Simulation summary

At the r2SCAN+rVV10 level, a tetragonal Pt₂Si (100)/tetragonal Ba₂PbO₄ (001) stack (remark: this method failed a lab check: work of separation) shows a work of interfacial separation of 1.17 J/m².
At the r2SCAN+rVV10 with HSE06 band edges level, a cubic InAs (100)/cubic KMnF₃ (100) stack shows a VBO (InAs − KMnF₃) of 1.02 eV and a CBO (InAs − KMnF₃) of -3.77 eV.
According to r2SCAN+rVV10, a cubic KCl (100)/trigonal SrMg₂As₂ (10-11) stack has a work of interfacial separation of 0.413 J/m², a minimum distance across the interface d_min of 2.55 Å and an interfacial dipole shift of -1.09 eV.
According to r2SCAN+rVV10, a cubic Ag (110)/hexagonal BeO (10-10) stack (remark: this method failed a lab check: work of separation) has a work of interfacial separation of 0.653 J/m².
At the r2SCAN+rVV10 level, a hexagonal Ti₅Si₃ (10-10)/cubic NbFeSb (110) stack shows a minimum distance across the interface d_min of 2.27 Å and an interfacial dipole shift of 0.788 eV.
According to r2SCAN+rVV10 with HSE06 band edges, a rhombohedral Ni₃C (10-14) contact on cubic AlSb (100) (remark: this method failed a lab check: a barrier's change between two metals on one substrate) has an Ec − EF at the interface of 1.03 eV and an EF − Ev at the interface of 0.526 eV.
According to r2SCAN+rVV10 with HSE06 band edges, P63/mcm Zr5Ge3(10-10) on Pnma SrZrO3(001) (remark: this method failed a lab check: a barrier's change between two metals on one substrate) has an Ec − EF at the interface of 0.564 eV and an EF − Ev at the interface of 4.74 eV.
According to r2SCAN+rVV10 with HSE06 band edges, a hexagonal ZnO (10-10)/tetragonal HfO₂ (001) stack has a VBO (ZnO − HfO₂) of 1.36 eV and a CBO (ZnO − HfO₂) of -2.42 eV. When the interface of HfO2 with ZnO is measured, the conduction band offset is 2.29 eV (HfO2's edge is the higher).
According to r2SCAN+rVV10, a bilayer with MoS₂ on top of HfNBr has an adhesion energy of 15.8 meV/Å^2, a d_int of 3.45 Å and a dipole-induced potential step at the interface of 0.0899 eV.
At the hybrid DFT (HSE06) level, calcium ferrite-type CaAl₂O₄ shows a theoretical smallest direct band-gap energy Eg,dir of 6.75 eV.
According to HSE06 with spin–orbit coupling, the interface of InGaSb (In content 25%) with In₀.₄₃₇₅Al₀.₅₆₂₅As₀.₅Sb₀.₅, coherently strained to (001)-oriented GaSb has a CBO (In₀.₄₃₇₅Al₀.₅₆₂₅As₀.₅Sb₀.₅ − In₀.₂₅Ga₀.₇₅Sb) of 0.142 eV, a VBO (In₀.₂₅Ga₀.₇₅Sb − In₀.₄₃₇₅Al₀.₅₆₂₅As₀.₅Sb₀.₅) of 0.576 eV, a theoretical Eg(In₀.₂₅Ga₀.₇₅Sb) of 0.400 eV and a theoretical Eg(In₀.₄₃₇₅Al₀.₅₆₂₅As₀.₅Sb₀.₅) of 1.12 eV.
According to r2SCAN+rVV10, a tetragonal IrO₂ (110)/tetragonal GeO₂ (100) stack has a minimum distance across the interface d_min of 1.91 Å and an interfacial dipole shift of -0.757 eV.
According to r2SCAN+rVV10 with HSE06 band edges, P42/nmc ZrO2(001) on P21/m ZrSe3(001) has a VBO (ZrO₂ − ZrSe₃) of -2.28 eV and a CBO (ZrO₂ − ZrSe₃) of 2.46 eV.
At the HSE06 with spin–orbit coupling level, the interface of Hg₀.₆₈₇₅Zn₀.₃₁₂₅S₀.₀₆₂₅Te₀.₉₃₇₅ with HgMgTe (Hg content 56.25%), coherently strained to (001)-oriented CdTe shows a CBO (Hg₀.₅₆₂₅Mg₀.₄₃₇₅Te − Hg₀.₆₈₇₅Zn₀.₃₁₂₅S₀.₀₆₂₅Te₀.₉₃₇₅) of 0.467 eV, a VBO (Hg₀.₆₈₇₅Zn₀.₃₁₂₅S₀.₀₆₂₅Te₀.₉₃₇₅ − Hg₀.₅₆₂₅Mg₀.₄₃₇₅Te) of 0.358 eV, a theoretical Eg(Hg₀.₆₈₇₅Zn₀.₃₁₂₅S₀.₀₆₂₅Te₀.₉₃₇₅) of 0.143 eV and a theoretical Eg(Hg₀.₅₆₂₅Mg₀.₄₃₇₅Te) of 0.968 eV.
According to r2SCAN+rVV10, Fm-3m NaBr(100) on C2/m BaBiO3(010), fit 3 has a work of interfacial separation of 0.556 J/m², a minimum distance across the interface d_min of 2.21 Å and an interfacial dipole shift of -0.0634 eV.
At the r2SCAN+rVV10 with HSE06 band edges level, a cubic BAs (110)/cubic SiC₂N₄ (110) stack shows a VBO (BAs − SiC₂N₄) of 2.15 eV and a CBO (BAs − SiC₂N₄) of -1.66 eV.
According to r2SCAN+rVV10 with HSE06 band edges, F-43m InAs(110) on P4/nmm ThOTe(001) has a VBO (InAs − ThOTe) of 0.412 eV and a CBO (InAs − ThOTe) of 0.161 eV.
At the r2SCAN+rVV10 level, a hexagonal TaS₂ (0001)/hexagonal NbN (10-11) stack, lattice match 4 shows a work of interfacial separation of 3.06 J/m², a minimum distance across the interface d_min of 2.45 Å and a Φ(TaS₂) − Φ(NbN) of 2.46 eV.
According to r2SCAN+rVV10, a cubic PrCd (100)/tetragonal Cs₂HgO₂ (001) stack has a minimum distance across the interface d_min of 2.18 Å and an interfacial dipole shift of 1.39 eV.
According to r2SCAN+rVV10 with HSE06 band edges, a hexagonal ZrTe (10-11) contact on cubic BN (110) (remark: this method failed a lab check: a barrier's change between two metals on one substrate) has an Ec − EF at the interface of 2.67 eV and an EF − Ev at the interface of 3.12 eV.
According to r2SCAN+rVV10 with HSE06 band edges, a cubic NbC (100) contact on hexagonal AlN (10-10) (remark: this method failed a lab check: a barrier's change between two metals on one substrate) has an Ec − EF at the interface of 3.02 eV and an EF − Ev at the interface of 2.62 eV.
According to r2SCAN+rVV10, a tetragonal ZrH₂ (101)/rhombohedral InF₃ (01-12) stack (remark: this method failed a lab check: work of separation) has a work of interfacial separation of 1.56 J/m².
At the r2SCAN+rVV10 level, P42/mnm MgF2(110) on Fd-3m Ag2MoO4(110) shows a work of interfacial separation of 0.560 J/m², a minimum distance across the interface d_min of 2.01 Å and an interfacial dipole shift of 0.213 eV.
At the r2SCAN with HSE06 band edges level, InAs (110) contacted by Y (remark: this method failed a lab check: a barrier's change between two contacts on one III–V crystal; this method failed a lab check: a barrier's change between two nitrides or other such compounds on Si or Ge) shows an Ec − EF at the interface of -0.533 eV and an EF − Ev at the interface of 0.782 eV.
According to r2SCAN+rVV10 with HSE06 band edges, monolayer α-In2Se3 (octahedral In down) on TiS2 (remark: this method failed a lab check: a barrier's change between two contacts, against spectra) has an Ec − EF at the interface of 0.475 eV and an EF − Ev at the interface of 1.06 eV.
At the r2SCAN+rVV10 level, a hexagonal WN (0001)/tetragonal W₅Si₃ (110) stack shows a work of interfacial separation of 6.26 J/m², a minimum distance across the interface d_min of 2.53 Å and a Φ(WN) − Φ(W₅Si₃) of 0.671 eV.
According to r2SCAN+rVV10, Fm-3m BaF2(110) on Pn-3m Cu2O(110) has a minimum distance across the interface d_min of 2.08 Å.
According to r2SCAN+rVV10 with HSE06 band edges, an orthorhombic PtSi (100) contact on tetragonal Pb₂ZrTiO₆ (110) [perovskite (100)] (remark: this method failed a lab check: a barrier's change between two metals on one substrate) has an EF − Ev at the interface of 2.73 eV.
According to r2SCAN+rVV10, a cubic Bi₄Si₃O₁₂ (100)/tetragonal KAlF₄ (001) stack has a work of interfacial separation of 0.0896 J/m², a minimum distance across the interface d_min of 2.73 Å and an interfacial dipole shift of -0.0268 eV.
According to r2SCAN+rVV10, a cubic Co₂FeAl (110)/cubic BeS (110) stack (remark: this method failed a lab check: work of separation) has a work of interfacial separation of 1.30 J/m².
At the r2SCAN+rVV10 with HSE06 band edges level, a tetragonal CuAlS₂ (101)/cubic Ba₂MgWO₆ (110) stack shows a VBO (CuAlS₂ − Ba₂MgWO₆) of 2.54 eV and a CBO (CuAlS₂ − Ba₂MgWO₆) of 1.39 eV.
According to r2SCAN+rVV10, a cubic GaAs (100)/tetragonal BaTe₃ (001) stack has a work of interfacial separation of 1.57 J/m², a minimum distance across the interface d_min of 2.58 Å and an interfacial dipole shift of 0.358 eV.